First-principles data

At the DFT (r2SCAN) level, barium strontium lead selenide (Ba2SrPbSe4) [No. 10] shows a d_min(Ba–first shell) of 3.277 Å and a longest Ba bond length in the first coordination shell of 3.280 Å. According to hybrid DFT (HSE06), K2NiF4-type Ba2ZrO4 (+6.75% shear deformation between [110] and [001]) (remark: doubtful: two programs disagree under PBEsol) has a d_min(Ba–first shell) of 2.629 Å. According to DFT (r2SCAN), barium silver titanium fluoride (BaAg2TiF8) [No. 10] (+0.75% (100) biaxial strain) (remark: doubtful: two programs disagree under PBEsol) has a d_min(Ba–first shell) of 2.607 Å and a longest Ba bond length in the first coordination shell of 2.757 Å. According to DFT (r2SCAN), Ba2Ag5LaSe5S [No. 8] has a d_min(Ba–first shell) of 3.297 Å and a longest Ba bond length in the first coordination shell of 3.365 Å. According to DFT (r2SCAN), thallium barium tin telluride (Tl2BaSn2Te4) [No. 12] has a d_min(Ba–first shell) of 3.438 Å and a longest Ba bond length in the first coordination shell of 3.498 Å. According to DFT (r2SCAN), BaCF [No. 12] has a d_min(Ba–first shell) of 2.652 Å and a longest Ba bond length in the first coordination shell of 2.977 Å. At the hybrid DFT (HSE06) level, BaMgB2O5 [No. 5] shows a d_min(Ba–first shell) of 2.712 Å and a longest Ba bond length in the first coordination shell of 3.081 Å. According to DFT (r2SCAN), BaIn2TeSe3 [No. 5] has a d_min(Ba–first shell) of 3.437 Å and a longest Ba bond length in the first coordination shell of 3.569 Å. At the DFT (r2SCAN) level, palmierite-type Ba3Nb2O8 [R-3m] (-3% biaxial strain in the (10-10) plane, other dimensions held) (remark: doubtful: two programs disagree under PBEsol) shows a d_min(Ba–first shell) of 2.480 Å.